1. a-In–Ga–Zn–O with cation ratio In:Ga:Zn = 3:1:1, O atom (bonded to 2 In and 1 Zn; to 3 In and 1 Zn without the defect; 3.28 Å from the defect) at an O vacancy (charge 0; the missing O was bonded to 3 In and 1 Ga; nearest metals Ga at 1.6 Å, In at 1.8 Å, In at 2.4 Å, In at 2.7 Å and In at 3.4 Å): HSE06 on r²SCAN geometries (remark: such values missed their lab check; a learned potential made the glass) ¹⁷O quadrupole coupling constant (C_Q) 3.47 MHz
2. underdense amorphous InGaZnO4 of density 4.75 g/cm³, O atom (bonded to 1 In, 1 Ga and 1 Zn; 3.30 Å from the defect) at interstitial H (charge -1; as H on metal; nearest metals In at 1.8 Å, Ga at 2.7 Å, Zn at 2.8 Å, Ga at 3.1 Å and In at 3.3 Å): LAK on r²SCAN geometries (remark: such values missed their lab check; a learned potential made the glass; usually not the lowest form at this charge) ¹⁷O quadrupole coupling constant (C_Q) 4.87 MHz
3. a-InZnO (In:Zn = 1:3), O atom (bonded to 1 In and 2 Zn; to 3 In and 1 Zn without the defect; 1.33 Å from the defect) at interstitial H (charge -1; as a hydroxyl; nearest metals Zn at 2.2 Å, In at 2.4 Å, Zn at 2.5 Å, In at 2.6 Å and Zn at 2.6 Å): DFT-r2SCAN (remark: such values missed their lab check; a learned potential made the glass; it may ionize in a larger cell; metals trap two of the electrons, and in HSE06 such forms are almost never as stable as charge +1; includes a lasting rearrangement of the glass; the sign means little, as η is near 1) ¹⁷O quadrupole coupling constant (C_Q) 2.45 MHz, asymmetry parameter η of the electric field gradient tensor 0.98
4. a-In–Ga–Zn–O with cation ratio In:Ga:Zn = 5:1:3, O atom (neighbours Zn at 1.84 Å (which has 3 O), Zn at 2.01 Å (5 O), In at 2.18 Å (6 O), In at 2.22 Å (6 O); 3.13 Å from the defect) at an O vacancy (charge +2; the missing O was bonded to 1 Ga and 2 Zn; nearest metals Zn at 2.4 Å, Zn at 2.5 Å, Ga at 2.7 Å, In at 2.9 Å and Ga at 3.4 Å): LAK on r²SCAN geometries (remark: such values missed their lab check; a learned potential made the glass; the sign means little, as η is near 1) ¹⁷O quadrupole coupling constant (C_Q) 3.07 MHz, asymmetry parameter η of the electric field gradient tensor 0.97
5. a-In–Ga–Zn–O with cation ratio In:Ga:Zn = 2:2:1, O atom (bonded to 1 In, 1 Ga and 1 Zn at 1.80 to 2.09 Å) (the lower in coupling of 2 such), defect-free, quenched sample 4: LAK on r²SCAN geometries (remark: such values missed their lab check; a learned potential made the glass) ¹⁷O quadrupole coupling constant (C_Q) 4.36 MHz
6. a-GaZnO (Ga:Zn = 1:1), O atom (bonded to 2 Ga and 1 Zn; 1.46 Å from the defect) at interstitial H (charge +1; as a hydroxyl; nearest metals Ga at 2.3 Å, Zn at 2.3 Å, Ga at 2.4 Å, Ga at 2.6 Å and Zn at 2.8 Å): LAK on r²SCAN geometries (remark: such values missed their lab check; a learned potential made the glass) ¹⁷O quadrupole coupling constant (C_Q) -3.43 MHz
7. a-InZnO (In:Zn = 2:1), O atom (bonded to 3 In; 1.87 Å from the defect) at interstitial H (charge -1; as a hydroxyl; nearest metals Zn at 2.5 Å, Zn at 2.6 Å, In at 2.6 Å, In at 2.6 Å and In at 2.8 Å): LAK on r²SCAN geometries (remark: such values missed their lab check; a learned potential made the glass; it may ionize in a larger cell; metals trap two of the electrons, and in HSE06 such forms are almost never as stable as charge +1; includes a lasting rearrangement of the glass) ¹⁷O quadrupole coupling constant (C_Q) 3.44 MHz
8. a-InZnO (In:Zn = 1:1), O atom (bonded to 2 In and 2 Zn at 1.93 to 2.30 Å), defect-free, quenched sample 1: r²SCAN with semicore states (remark: such values missed their lab check; a learned potential made the glass; the sign means little, as η is near 1) ¹⁷O quadrupole coupling constant (C_Q) 1.20 MHz
9. amorphous Ga2O3, O atom (bonded to 3 Ga; 3.53 Å from the defect) at an O vacancy (charge +2; the missing O was bonded to 3 Ga; nearest metals Ga at 2.1 Å, Ga at 2.4 Å, Ga at 3.0 Å, Ga at 3.2 Å and Ga at 3.5 Å): HSE06 on r²SCAN geometries (remark: such values missed their lab check; a learned potential made the glass; the structure isn't a minimum in HSE06; includes a lasting rearrangement of the glass) ¹⁷O quadrupole coupling constant (C_Q) 6.97 MHz
10. a-In–Ga–Zn–O with cation ratio In:Ga:Zn = 4:2:3, O atom (bonded to 2 In, 1 Ga and 1 Zn; to 2 In and 1 Zn without the defect; 3.60 Å from the defect) at interstitial H (charge -1; as a hydroxyl; nearest metals In at 2.3 Å, In at 2.5 Å, Zn at 2.5 Å, In at 2.6 Å and In at 2.8 Å): DFT-r2SCAN (remark: such values missed their lab check; a learned potential made the glass; metals trap two of the electrons, and in HSE06 such forms are almost never as stable as charge +1) ¹⁷O quadrupole coupling constant (C_Q) 2.00 MHz, asymmetry parameter η of the electric field gradient tensor 0.65
11. a-InGaO (In:Ga = 2:1), O atom (bonded to 4 In at 2.07 to 2.27 Å), defect-free, quenched sample 1: r²SCAN with semicore states (remark: such values missed their lab check; a learned potential made the glass) ¹⁷O quadrupole coupling constant (C_Q) -1.29 MHz
12. a-In–Ga–Zn–O with cation ratio In:Ga:Zn = 1:2:1, O atom (bonded to 2 In, 1 Ga and 1 Zn; 2.72 Å from the defect) at an O vacancy holding one H (charge -1; as H on metal; the missing O was bonded to 3 In and 1 Ga; nearest metals Ga at 2.3 Å, In at 2.3 Å, In at 2.4 Å, In at 2.5 Å and Zn at 3.1 Å): LAK on r²SCAN geometries (remark: such values missed their lab check; a learned potential made the glass; it may ionize in a larger cell; metals trap two of the electrons, and in HSE06 such forms are almost never as stable as charge +1; includes a lasting rearrangement of the glass) ¹⁷O quadrupole coupling constant (C_Q) 1.69 MHz